Formula & Symmetry & Case & Method & Remark & Result \\
\hline
Ga2AuAgS4 & Pbam & - & r2SCANh & - & computed bandgap energy 2.1 eV \\
Al4Be2Ru & Cmmm & - & DFT (PBEsol) & - & volume 13 A^3/atom \\
MnLaSbO & P4/nmm & temperature: 300 & Boltzmann equation in r2SCAN & without scattering by spins & BTE-calculated mean phonon thermal conductivity κph at 300 K using the r²SCAN functional 6.25 W m-1 K-1; lattice thermal conductivity along the least conductive direction at 300 K (r2SCAN) 3.56 W m-1 K-1; ratio of the largest to the smallest principal lattice thermal conductivity at 300 K calculated with r2SCAN 2.1 \\
Zr2Mg & R-3m & - & DFT (r2SCAN) & - & Drude plasma frequency calculated with r2SCAN 3.45 eV; 300 K resistivity of 8-nm-wide square nanowires calculated with the r²SCAN functional 56.6 μΩ-cm; phonon contribution to the resistivity at 77 K (Ziman formula, r2SCAN meta-GGA) 11.26 μΩ-cm; Drude relaxation time at 300 K (r2SCAN) 7.1 fs; phonon-limited temperature coefficient of resistivity α (r2SCAN, 300 K) 0.348 % per K; ratio of the largest to the smallest principal resistivity 5.23 \\